compound & space group & system & theory & remark & result \\
\hline
Al$_4$Ca$_2$PdPt$_3$ & #115 & iridium dopant on a platinum site (4-fold site), site fraction 1/12 & HSE06 & - & mean density of states in a window of roughly ±0.4 eV centred on E$_F$ 0.397 states/eV per atom \\
Cd4Zn3S6Se & R3m & neutral S vacancy (site 6 of 6), 42-atom cell, from the pure elements & PBEsol+D3 & doubtful: it includes the strain energy of another functional's geometry & energy of formation 3.81 eV \\
Ir$_2$PtRh & #123 & - & r²SCAN & - & cell length a 3.856 Å; lattice constant c 3.854 Å \\
S$_8$TiZr$_3$ & - & nanosheet & r²SCAN & - & ionisation energy 6.66 eV \\
Cl$_5$Cs$_2$IrO & #63 & neutral iridium vacancy, 36-atom supercell, elemental reference states & r²SCAN & doubtful: it includes the strain energy of another functional's geometry & energy of formation 6.03 eV \\
O$_3$SZn$_4$ & #121 & arsenic dopant on a sulfur site, site fraction 1/4 & HSE06 & - & calculated largest spacing between adjacent energy levels near the Fermi level 0.560 eV; calculated energy gap between occupied and unoccupied states 0.000 eV; net spin magnetic moment per cell 1 Bohr magnetons; largest local magnetic moment (spin contribution) 0.326 Bohr magnetons \\
PdTi$_5$ & #123 & - & HSE06 & doubtful: it includes the strain energy of another functional's geometry & formation energy from the elements -0.20 eV per atom \\
BaIrPdIn2 & P4/nmm & (100) surface, 9.3 Å film & LDA & - & calculated VBM–CBM gap 0.00 eV \\